Calculated properties

Within r²SCAN+rVV10, a Cl atom (bonded to B, and to Al of the surface; one of 2 alike) of intact adsorbed BCl3 on AlN(0001) surface with three F atoms per four surface Al atoms (coverage 1.00 × 10¹⁴ cm⁻²) (remark: the slab has an unscreened polarization field; a bond of the surface opens) is found to have a bond length Cl-B of 1.89 Å, a bond length Cl-Al (to the surface) of 2.30 Å and a height above the adsorbate-free surface's top heavy atom of 0.5 Å.